1. Pd, substitutional Al dopant, 1 in 27: DFT (PBEsol) substitution energy -3.0 eV
2. cooperite (PtS), N atom occupying a S lattice site, 1 in 16: DFT (r2SCAN) substitution energy 3.3 eV
3. HfWN2 [P-6m2], Mo substituting for W, 1 in 9: DFT (PBEsol) substitution energy -0.1 eV
4. ordered ScTe0.5Se0.5 [P3m1, #156], I atom occupying a Te lattice site (site 2 of 3), 1 in 9: DFT (r2SCAN) (remark: doubtful: it includes the strain energy of another functional's geometry) substitution energy 1.0 eV
5. strontium calcium copper oxide (SrCa2Cu3O6) [P2/m, #10], Cl atom occupying an O lattice site (site 1 of 2), 1 in 12: PBE+D3 (remark: doubtful: it includes the strain energy of another functional's geometry) substitution energy 1.7 eV
6. HfSnS3Se [P3m1, #156], As atom occupying a Se lattice site, 1 in 4: DFT (LDA) (remark: doubtful: it includes the strain energy of another functional's geometry) substitution energy 2.1 eV
7. SnGeSi [P-3m1, #164], Ga atom occupying a Si lattice site, 1 in 8: PET-OMAD-S (machine-learned potential) substitution energy -0.2 eV
8. In4AlP5 [I-4], As substituting for P (next to 4 In), 1 in 15: PET-MAD-S 1.6 (machine-learned potential) substitution energy 0.0 eV
9. intermetallic Ru3RhAl4 [Im-3m, #229], Pt atom occupying a Rh lattice site, 1 in 4: DFT (PBEsol) substitution energy -0.3 eV
10. 4Hb-TaSe2, Bi atom occupying a Se lattice site (site 1 of 2), 1 in 24: optB88-vdW substitution energy 2.0 eV
11. lanthanum yttrium aluminum oxide (LaYAl2O6) [R32, #155], Zr atom occupying an Y lattice site, 1 in 4: RPBE (remark: doubtful: it includes the strain energy of another functional's geometry) substitution energy 3.3 eV
12. indium gallium aluminum phosphide (In3GaAlP5) [R3m, #160], Sb atom occupying a Ga lattice site, 1 in 4: SevenNet-l3i5 (machine-learned potential) substitution energy 1.2 eV
13. HfZrS4 [P-3m1], As substituting for S (next to 3 Hf), under +1.5% of biaxial strain in the (0001) plane, 1 in 16: PBE+D3(BJ) substitution energy 2.9 eV
14. rock-salt PbTe [Fm-3m, #225], Hg atom occupying a Pb lattice site, 1 in 16: SevenNet-0 (machine-learned potential) substitution energy 0.9 eV
15. Hf3WSi8 [Amm2], Zr substituting for Hf (site 2 of 2), 1 in 12: PET-OMat-S (machine-learned potential) (remark: doubtful: the cells may differ in a second way, such as a distortion that only some of them made, so their differences needn't come from the stated change) substitution energy -0.5 eV
16. titanium tin selenide (TiSnSe4) [P2/m, #10], As atom occupying a Se lattice site (next to 1 Sn and 2 Ti), 1 in 16: optB88-vdW (remark: doubtful: it includes the strain energy of another functional's geometry) substitution energy 0.9 eV
17. ordered Si0.875Ge0.125 [Cm, #8], Ga atom occupying a Ge lattice site, 1 in 4: DFT (PBE) substitution energy 0.5 eV
18. ordered In0.25Ga0.75Te [P3m1, #156], Fe atom occupying a Ga lattice site (site 1 of 3), 1 in 12: PBE+D3(BJ) substitution energy 1.6 eV
19. chalcopyrite AgInSe2, Zn atom occupying an Ag lattice site, 1 in 8: DFT (r2SCAN) substitution energy -0.1 eV
20. 15R-SiC, B atom occupying a C lattice site (site 1 of 5), 1 in 20: PBE+D4 (remark: doubtful: it includes the strain energy of another functional's geometry) substitution energy 2.1 eV
21. ZrSSe [P1, #1], Al atom occupying a Zr lattice site (next to 3 S and 3 Se), 1 in 12: r2SCAN+rVV10 (remark: doubtful: it includes the strain energy of another functional's geometry) substitution energy 3.3 eV
22. barium niobium oxide (BaNbO3) [P6_3/mmc, #194], Cs atom occupying a Ba lattice site (site 1 of 2), 1 in 6: DFT (PBE) (remark: doubtful: it includes the strain energy of another functional's geometry) substitution energy 2.0 eV
23. HfZrSe2Te2 [P-3m1, #164], Ti atom occupying a Hf lattice site, 1 in 4: r2SCAN+rVV10 (remark: doubtful: it includes the strain energy of another functional's geometry) substitution energy 0.4 eV
24. niobium tungsten telluride (NbWTe4) [P-6m2, #187], P atom occupying a Te lattice site (next to 3 W), 1 in 16: DFT (r2SCAN) (remark: doubtful: it includes the strain energy of another functional's geometry) substitution energy 0.4 eV
25. Ti4CN [Cmmm], Sn substituting for Ti (next to 2 C and 1 N), 1 in 16: DFT (PBE) (remark: doubtful: it includes the strain energy of another functional's geometry) substitution energy 3.7 eV
26. ordered Cd0.5Zn0.5S [R3m, #160], Au atom occupying a Zn lattice site, 1 in 7: DFT (PBEsol) substitution energy 2.5 eV
27. Cu2Al3 [P-3m1], Zn substituting for Al (11-fold site), under +1.6% of biaxial strain in the (0001) plane, 1 in 27: DFT (LDA) (remark: doubtful: it includes the strain energy of another functional's geometry) substitution energy -0.1 eV
28. hexagonal Ag2O [P-3m1, #164], Pb atom occupying an Ag lattice site, 1 in 18: DFT (PBEsol) substitution energy -1.8 eV
29. yttrium aluminum tin silicide (Y2Al3SnSi) [Cm, #8], In atom occupying a Sn lattice site, 1 in 4: DFT (r2SCAN) substitution energy 0.2 eV
30. ordered W0.75Mo0.25Si2 [C2/m, #12], Sn atom occupying a Si lattice site (site 1 of 3), 1 in 24: DFT (PBE) substitution energy 2.2 eV
31. intermetallic MgAl3 [Cmmm, #65], Ga atom occupying a Mg lattice site, 1 in 8: PET-OMAD-S (machine-learned potential) substitution energy 0.0 eV
32. ordered MoS1.25Se0.75 [P3m1, #156], Sb atom occupying a S lattice site (site 5 of 5), 1 in 15: PBE+D3(BJ) substitution energy 2.3 eV